Computed values

## β-magnesium silicide (111), Mg-terminated, with Si beneath, from the bulk band edges
hybrid DFT (HSE06) results
EA: 2.8 eV

## Mo1 O6 Sr2 Ti1 (110) (#12), Ti-terminated, with O beneath, from the bulk band edges
r2SCAN+U results
EA: 3.9 eV

## Sr2Ti6O13 (C2/m), (20-1) surface, ending in O over O and Sr, from the bulk band edges
r2SCAN+U results
EA: 2.8 eV

## half-Heusler ThNiSn (110), ThNiSn-terminated, with ThNiSn beneath, from the bulk band edges
hybrid DFT (HSE06) results
EA: 3.3 eV

## silver zinc tin sulfide (101) (#121), S-terminated, with Sn beneath, from the bulk band edges
hybrid DFT (HSE06) results
EA: 5.1 eV

## O4 Rh1 Sb1 (101) (#109), terminated by half a layer of Sb, with O beneath, from the bulk band edges
DFT (r2SCAN) results
EA: 4.6 eV

## Ca1 N2 Sr1 (31-1) (#12), Ca-terminated, with Sr2N4 beneath, from the bulk band edges
hybrid DFT (HSE06) results
EA: 1.8 eV

## high-temperature tetragonal La2NiO4 (001), O-terminated, with La beneath, from the bulk band edges
r2SCAN+U results
EA: 2.2 eV

## I12 La6 Na1 Os1 (11-20) (#148), I-terminated, with I beneath, from the bulk band edges
r2SCAN+rVV10 results
EA: 3.8 eV

## Ca2AlMoO6 (P21/c), (001) surface, ending in half a plane of Ca2O2 over 2 O, from the bulk band edges
r2SCAN+U results
EA: 2.0 eV

## In1 Sc1 Se3 Zn1 (041) (#63), terminated by half a layer of ScSe4, with In beneath, from the bulk band edges
r2SCAN+rVV10 results
EA: 3.5 eV

## Cd4 O1 S3 (010) (#31), Cd-terminated, with S beneath, from the bulk band edges
DFT (r2SCAN) results
EA: 4.9 eV